First-principles data

tetragonal Fe5Co4Ni (P4/m, no. 83) / HSEsol / calculated band gap: 0.00 eV
orthorhombic ordered ZrS0.5Se1.5 (Pmn2_1, no. 31) / HSE06+D3 / calculated Eg (direct): 1.251 eV